{"compound": "Ni2Nb4N", "space_group": "Fd-3m", "system": "Al as a dilute alloying solute", "method": "r2SCAN meta-GGA", "remark": "it replaces Ni; with a chemical potential of -0.68 eV for the replaced atom", "heat of solution with respect to the pure elemental solute [eV]": -1.18}
{"compound": "CaInF5", "space_group": "C2/c", "system": "Sn on In's site", "method": "HSE06 hybrid DFT", "(+/-) level relative to the valence band maximum [eV]": 5.70, "(+/-) level's depth below the conduction band minimum [eV]": 1.67}